DFT results

MoW3GeSi7 (Amm2), -3% equibiaxial strain in (010); PBE; D(E) averaged from about 0.4 eV below to about 0.4 eV above EF: 0.135 states/eV per atom; strain energy per atom: 40.95 meV atom⁻¹; average in-plane normal stress (+ tensile, − compressive): -16.55 GPa
CdCuO2 (P4/mmm); MACE-MPA-0 (machine-learned potential); bulk elastic modulus: 144 GPa
Zr2Ba2Se3Te3 (Amm2); PET-OMat-S (machine-learned potential); atomic volume: 33 A^3/atom
cubic PbCsCl3 (Pm-3m); MS2; electron band mass: 0.28 m0
AuKO2 (Cmcm), under uniaxial strain of +1% in the [001] direction; PBE; longest K bond length in the first coordination shell: 2.923 Å; avg. transverse strain εT: -0.279 %
ordered Ge0.75Si0.25 (P-3m1), -1% equibiaxial strain in (11-20); LDA (remark: without LO-TO splitting); highest phonon wavenumber at q = 0 (without LO–TO splitting): 407 cm-1
L12 Pd3Sc (Pm-3m), fixed LuPd3 cell; PBE; D(E) averaged from about 0.2 eV below to about 0.2 eV above EF: 0.636 states/eV per atom; mean Fermi speed: 3.745 10⁵ m/s; G_VRH: 49.81 GPa; Young's modulus (Voigt–Reuss–Hill average): 129.4 GPa; elastic stiffness coefficient c11: 151.7 GPa; elastic stiffness coefficient c12: 85.11 GPa
Si3C5, two-dimensional crystal, biaxially strained in plane by -1.6%; r2SCAN (remark: doubtful); E_vac − E_CBM: 4.2 eV